| Crystal | Symmetry | Case | Theory | Result |
|---|---|---|---|---|
| ordered Sn₀.₂Ge₀.₈ | Imma | +2.4% (100) biaxial strain | GFN1-xTB (tight binding) | strain energy Es 8.620 meV per atom; average of the two in-plane principal stresses (tension taken as positive) 2.102 GPa |
| Ag₃In | I4/mmm | - | GGA-PBEsol | phonon contribution to the basal-plane electrical resistivity at 300 K 4.767 μΩ-cm; c-axis resistivity due to electron-phonon scattering at 300 K 5.027 μΩ-cm; total EPC strength λ 0.297; electron mean free path at 300 K 19.25 nm |